{"formula": "Si(100)-(2×1) with two Cl atoms per dimer, one at each end", "case": "C atom (in C11H13Hf; bonded to 3 H and Hf) of reacted HfCp2Me2 (split into C11H13ClHf (with Cl from the slab, with no bond to the surface) and CH3 (on Si)), coverage 0.85 per nm²", "xc": "PBEsol ΔSCF on r2SCAN+rVV10 geometries", "remark": "its lab check passed, but had no case like this; other products may be lower", "C 1s BE (vs. E_vac of the adsorbate-free surface, one-point calibration to experiment) [eV]": 288.18}
{"formula": "vacancy-compensated Y-doped Hf0.5Zr0.5O2 (monoclinic, P21/c) with 18.8% Y on cation sites and 4.69% vacancies on O sites", "case": "stress-free, one quasi-random Hf13Zr13Y6O61 cell", "xc": "r2SCAN+rVV10", "effective CN of Y": 6.5, "average bond length of Y [Å]": 2.276, "effective CN of Hf": 6.6, "average bond length of Hf [Å]": 2.126, "effective CN of Zr": 6.2, "average bond length of Zr [Å]": 2.122}
{"formula": "α-quartz SiO2", "case": "substitutional Y impurity at the Si site, charge +1, spin 1, about C1 symmetry, nucleus: Si with 4 O at 1.60 to 1.66 Å, 1.66 Å from the atom with the most spin", "xc": "HSE", "remark": "a lower, rearranged state exists", "net unpaired spin inside the atomic Voronoi polyhedron [electrons]": 0.003, "integrated s spin density inside the atomic PAW sphere [electrons]": -0.004, "atomic p spin population ρ_p (PAW sphere) [electrons]": -0.006, "atomic d spin population ρ_d (PAW sphere) [electrons]": 0.005}
{"formula": "gaseous AlCl2(PMe3)", "case": "name: dichloro(trimethylphosphine)aluminium", "xc": "ωB97M-V//ωB97X-D3(BJ)", "remark": "not checked against measurements", "adiabatic ionisation energy [eV]": 5.53}